Simulation summary

According to DFT (PBEsol), tetragonal Sr₂ZrSnO₆ (P4/m) (-1% equibiaxial strain in (110)) has a volume of 13.4 Å³ per atom.